Simulation summary

Q: What does PBEsol give for B1 SrS (+2.4% equibiaxial strain in (001))?
A: The bulk modulus is 44 GPa.
In experiments on unstrained SrS (Fm-3m), the bulk modulus is 58 GPa.

Q: What does PET-OMAD-S (machine-learned potential) give for ordered Si0.5Ge0.25Sn0.25 (space group Pmm2, #25) (+0.75% equibiaxial strain in (001)) (remark: without LO-TO splitting)?
A: The top optical phonon is 443 cm-1.

Task: estimate the PBEsol result for K2PtBr4 (space group P4/mmm, #123) (-1% equibiaxial strain in (001)).
Answer: mean electron mass 0.65 m_e

Q: What does revPBE give for L12 AuCu3 (space group Pm-3m, #221)?
A: The density of states within about 0.4 eV of the Fermi level is 0.277 states/eV per atom.